| Crystal | Space group | Case | measured | Theory | Result |
|---|---|---|---|---|---|
| zinc blende OZn | - | - | OZn (zincite, P63mc): electron mobility = 200 cm²/(V s) (lattice mobility) | PBEsol on HSE06 bands with spin–orbit coupling | electron mobility (directional average, 300 K) 311.7 cm2/V·s; μe along the stress axis at room temperature 311.7 cm2/V·s; mean electron mobility transverse to the applied stress at room temperature 311.7 cm2/V·s |
| wurtzite ZnS | P63mc | +2.4% uniaxial strain along [0001] | unstrained ZnS (cubic, F-43m): electron mobility = 165 cm²/(V s) (300 K), hole mobility = 0.001 m²/(V s) (298 K) | PBEsol on HSE06 bands with spin–orbit coupling | electron mobility (directional average, 300 K) 442.5 cm2/V·s; μe along the stress axis at room temperature 485.0 cm2/V·s; mean electron mobility transverse to the applied stress at room temperature 421.3 cm2/V·s; μp at room temperature (isotropic average) 40.72 cm2/V·s; hole mobility along the stress direction at room temperature 28.22 cm2/V·s; average hole mobility perpendicular to the stress at room temperature 46.97 cm2/V·s |
| GeN2Zn | R-3m | (0001) plane strained biaxially by +1.2% | GeN2Zn (phase not stated): electron mobility = 17 cm²/(V s) (298 K, Hall mobility, highest among MOCVD films on sapphire, unintentional n-type 2e18-2e19 cm-3) | PBEsol on HSE06 bands with spin–orbit coupling | electron mobility (directional average, 300 K) 186.7 cm2/V·s; average in-plane electron mobility at room temperature (strain plane) 203.1 cm2/V·s; μe,⊥(300 K) along the strain-plane normal 153.8 cm2/V·s; μp at room temperature (isotropic average) 61.02 cm2/V·s; average hole mobility in the strained plane at room temperature 49.78 cm2/V·s; component of the hole mobility tensor normal to the strained plane at room temperature 83.52 cm2/V·s |
| rock salt BaTe | - | - | - | PBEsol on HSE06 bands with spin–orbit coupling | electron mobility (directional average, 300 K) 56.42 cm2/V·s; average in-plane electron mobility at room temperature (strain plane) 56.42 cm2/V·s; μe,⊥(300 K) along the strain-plane normal 56.42 cm2/V·s; μp at room temperature (isotropic average) 39.40 cm2/V·s; average hole mobility in the strained plane at room temperature 39.40 cm2/V·s; component of the hole mobility tensor normal to the strained plane at room temperature 39.40 cm2/V·s |
| chalcopyrite-type LiN2P | - | +2% strain applied along the [100] axis | - | PBEsol on HSE06 bands with spin–orbit coupling | electron mobility (directional average, 300 K) 236.8 cm2/V·s; μe along the stress axis at room temperature 234.5 cm2/V·s; mean electron mobility transverse to the applied stress at room temperature 237.9 cm2/V·s |
| zinc blende BP | F-43m | - | electron mobility = 120 cm²/(V s) (zincblende), hole mobility = 70 cm²/(V s) (sphalerite, 300 K, low-temperature form) | PBEsol on HSE06 bands with spin–orbit coupling | electron mobility (directional average, 300 K) 1388 cm2/V·s; μe along the stress axis at room temperature 1388 cm2/V·s; mean electron mobility transverse to the applied stress at room temperature 1388 cm2/V·s; μp at room temperature (isotropic average) 1020 cm2/V·s; hole mobility along the stress direction at room temperature 1020 cm2/V·s; average hole mobility perpendicular to the stress at room temperature 1020 cm2/V·s |
| zinc blende CdSe | F-43m | (001) plane strained biaxially by +0.8% | unstrained CdSe (zincblende, F-43m): hole mobility = 10 cm²/(V s) (intrinsic); unstrained CdSe (β, F-43m): electron mobility = 500 cm²/(V s) (single crystal, 300 K, largest measured, nearly pure) | PBEsol on HSE06 bands with spin–orbit coupling | electron mobility (directional average, 300 K) 752.2 cm2/V·s; average in-plane electron mobility at room temperature (strain plane) 752.1 cm2/V·s; μe,⊥(300 K) along the strain-plane normal 752.3 cm2/V·s; μp at room temperature (isotropic average) 52.38 cm2/V·s; average hole mobility in the strained plane at room temperature 48.07 cm2/V·s; component of the hole mobility tensor normal to the strained plane at room temperature 60.99 cm2/V·s |
| N2SiZn | R-3m | -3% strain applied along the [1-100] axis | - | PBEsol on HSE06 bands with spin–orbit coupling | electron mobility (directional average, 300 K) 127.2 cm2/V·s; μe along the stress axis at room temperature 112.6 cm2/V·s; mean electron mobility transverse to the applied stress at room temperature 134.5 cm2/V·s |